{"formula": "tetragonal PbO", "case": "terbium atom occupying a lead lattice site", "xc": "r2SCAN+rVV10 with HSE06 band edges", "remark": "further charges may be stable", "unpaired electron count excluding 4f shells at charge +1": 0.00, "unpaired electron count excluding 4f shells at charge 0": 1}
{"formula": "ZnTmCsSe3", "sg": "Cmcm", "case": "cesium-on-thulium antisite", "xc": "r2SCAN+rVV10 with HSE06 band edges", "remark": "further charges may be stable", "unpaired electron count excluding 4f shells at charge 0": 0.00, "unpaired electron count excluding 4f shells at charge -1": 1, "unpaired electron count excluding 4f shells at charge -2": 0.00}